| formula | case | theory | remark | weakening of adsorption relative to the clean surface (positive if weaker) [eV] |
|---|---|---|---|---|
| adsorbed H2O on Mo(110) with preadsorbed C6H6 at 1.7 per nm² | supercell area of 1.75 nm² | r2SCAN+rVV10//rev-vdW-DF2 | the same calculation in rev-vdW-DF2 missed its lab check on clean surfaces; the clean surface's cell may differ in width | 0.07 |
| chd adsorbed on Ru(0001) precovered with 1.3 cod per nm² | 1.59 nm² cell, chd: 1,3-cyclohexadiene, cod: 1,5-cyclooctadiene | rev-vdW-DF2 | this method missed its lab check on clean surfaces; an adsorbed state may be short-lived; the clean surface's cell may differ in width | 0.43 |